{"compound": "tetragonal (P42/nmc) Hf0.5Zr0.5O2", "system": "clamped to the polar phase's (011) plane at -2% biaxial strain, in its own lowest orientation, one quasi-random Hf16Zr16O64 cell", "method": "r2SCAN+rVV10", "mean BEC of Hf [e]": 5.34, "mean BEC of Zr [e]": 5.43, "mean BEC of O [e]": -2.69}